Crystal & Case & Method & Remark & Result \\
\hline
hydroxylated monoclinic HfO₂(001) surface (7.6 bridging OH/nm²) & surface O atom (bonded to 2 Hf, and to Al of the adsorbate; 0.6 Å below the adsorbate-free surface's top heavy atom) beside the adsorbed product of the step O-H* + AlCl3 → O-AlCl2* + HCl, at a coverage of 0.95/nm² & r²SCAN on r²SCAN+rVV10 geometries & the product may have lower forms & ground-state Bader charge of O -1.45 e; Bader charge of O with the core hole (hole charge included) -0.85 e \\
Si dangling bond (backed by three N) with the Si replaced by P, near the interface of Si₃N₄ on the polar faces of GaN & GaN(0001̄)/a-Si₃N₄, N face, interface 2, distance 5.1 Å into a-Si₃N₄ & HISS & one site in one model; the defect moves or rebonds away from this site; the same calculation in HSE06 missed its lab check & (+2/0) charge transition level above the VBM of GaN 1.42 eV \\
F transport along the (112̄4)/[11̄00] symmetric tilt grain boundary in hexagonal close-packed Ru & - & DFT (r2SCAN) & this method missed its lab check & solute segregation energy from the preferred site in bulk ruthenium (negative for binding) -1.87 eV \\
SiO₂ on biaxially strained Si₀.₇₅Ge₀.₂₅(001) (in-plane lattice constant of Si) & Si dangling bond (backed by two Si and one Ge, a model of the Pb1 centre) near the interface, 1.0 Å into the Si0.75Ge0.25 from interface 1, total charge 0, reaction: Si-H → H in one of that atom's back bonds & hybrid DFT (HSE06) & one path at one site in one model; this method missed its lab check & forward barrier height 1.95 eV; backward barrier 0.06 eV; energy of reaction (final minus initial state) 1.89 eV \\
reaction ScCp2Cl* + H* → ScCpCl* + CpH* on Al/Sc-terminated Al3Sc(111) precovered with 10.3 H per nm² & slab cell with a surface area of 2.03 nm² & r²SCAN+rVV10//rev-vdW-DF2 & the same calculation in rev-vdW-DF2 missed its lab check on clean surfaces' barriers; only an estimate, as no saddle converged & E_a relative to separately adsorbed reactants 1.56 eV \\
MgZnO₂ in space group Pmc2₁ with 3.12% Ge substitution on the Mg sublattice, 6.6×10²⁰ cm⁻³ & chemically ordered alloy, periodic neutral impurities, r2SCAN lattice of the undoped host, spin-orbit coupling neglected & DFT (r2SCAN) & not checked against measurements & energy shift of the top of the valence band on doping, with the cores of the host atoms lined up -0.032 eV; unfolded spectral weight of the valence band maximum 83 %; Ge contribution to the valence band maximum 0.0 %; change in CBM energy due to doping, with the host atom cores as reference 0.215 eV; spectral weight P_Km(k) of the conduction band edge state 82 %; Ge character of the CBM 7.3 % \\
Si(001)-(2×1):H surface, apart from the reacting sites & reaction Sb(CH3)3(g) → Sb(CH3)2* + CH3* (dissociative adsorption) at neighbouring atoms of two dimers in one row (bare Si and bare Si), in-plane supercell area 2.36 nm² & ωB97M-V//r²SCAN+rVV10 & r2SCAN+rVV10 missed its lab check on barriers & E_a (relative to the adsorbed state) 1.68 eV; transition-state energy relative to the separated reactants -0.08 eV; reverse activation barrier E_a(rev) 3.33 eV \\
freestanding (101)-oriented tetragonal ZrO₂ (P42/nmc) thin film with a thickness of 6 cation layers & a × b × c = 3.6 × 3.6 × 5.2 Å for indexing, unterminated, 1 Y_Zr and 1 H_i in a 45 Å² surface cell, dopants in the sub-surface cation layer & LDA on r²SCAN+rVV10 geometries & the same calculation in r2SCAN+rVV10 missed its lab check; the doped film is only metastable with the dopants in the middle & energy of segregation from the film centre (negative if exothermic) -0.468 eV per Y \\